DFT results

With HSE06 on r2SCAN geometries, we obtain for an O atom (bonded to 1 In and 2 Ga; to 2 In and 1 Ga without the defect; 2.89 Å from the defect) at an O vacancy (charge 0; the missing O was bonded to 1 Ga and 2 Zn; nearest metals Ga at 1.4 Å, Zn at 1.8 Å, Zn at 1.9 Å, Ga at 2.9 Å and Ga at 3.0 Å) in a-InGaZnO<sub>4</sub> obtained at a quenching rate of 3 K ps⁻¹ (remark: such values missed their lab check; a learned potential made the glass; the sign means little, as η is near 1) a quadrupole coupling C_Q of ¹⁷O of -3.82 MHz.